HSE06 gives orthorhombic MgGeO$_{3}$ (Pbca, orthorhombic) an average electron effective mass of 0.39 m_0.

LDA gives orthorhombic MgRuIn (Amm2, orthorhombic) a near-Fermi-level density of states (DOS, window half-width ≈ 0.2 eV) of 0.436 states/eV per atom.

r2SCAN predicts that tetragonal Cd$_{4}$MnPd$_{5}$ (P4/mmm, tetragonal) (FM) has a calculated bandgap energy of 0.00 eV.

PBEsol gives tetragonal LuCoC$_{2}$ (P4/nmm, tetragonal) (remark: without LO-TO splitting) a highest Γ-point phonon frequency of 1156 cm^-1.

HSE12s predicts that hexagonal InP (P6$_{3}$/mmc, hexagonal) has a near-Fermi-level density of states (DOS, window half-width ≈ 0.2 eV) of 0.248 states/eV per atom and an average Fermi velocity of 7.320 10⁵ m/s.

r2SCAN gives Ba6Cu5O15 (R32) a cell volume per atom of 14.4 A^3/atom.

PBEsol gives tetragonal RhPt$_{2}$Cu$_{4}$Ni (I4/mmm, tetragonal) (under biaxial strain of -0.5% in the (001) plane) a cell volume per atom of 12.5 A^3/atom.

r2SCAN+rVV10 predicts that Ti5Co2 (C2/c) has an E$_{f}$ of -0.14 eV per atom.

TM predicts that trigonal Co$_{3}$Ru$_{4}$Cu$_{5}$ (P3m1, trigonal) (remark: doubtful: it includes the strain energy of another functional's geometry) has an E$_{f}$ of 0.17 eV per atom.

rev-vdW-DF2 predicts that trigonal VHfPtSe$_{6}$ (P3m1, trigonal) has a calculated bandgap energy of 0.00 eV.

PBEsol gives NaPuCO₅ (P6₃/mmc, #194) (+3.6% equibiaxial strain in (112̄0)) a cell volume per atom of 13.4 A^3/atom.

SevenNet-l3i5 (machine-learned potential) gives orthorhombic CsY$_{2}$Br$_{7}$ (Cmmm, orthorhombic) an E$_{f}$ of -1.95 eV per atom.